First-principles data

amorphous InGaZnO4 of low density (4.75 g/cm³), O atom (bonded to 1 In, 1 Ga and 1 Zn; 3.73 Å from the defect) at interstitial H (charge +1; as a hydroxyl; nearest metals Ga at 2.2 Å, Zn at 2.3 Å, Zn at 2.4 Å, In at 3.1 Å and Ga at 3.1 Å)
functional: DFT-r2SCAN
remark: not checked against measurements; a learned potential made the glass; includes a lasting rearrangement of the glass; without the cell's charged background, about 0.2 eV higher per unit of positive charge; with the core hole its sign may differ
initial-state O 1s binding-energy shift (relative to its element's mean in the defect-free film): 0.01 eV
initial-state O 1s binding-energy shift (relative to the same atom without the defect): 0.02 eV